DFT results

With r2SCAN, we obtain for Rb₂LuIrO₆ [Fm3̄m] a shear modulus of 82 GPa and a Young's modulus of 204 GPa.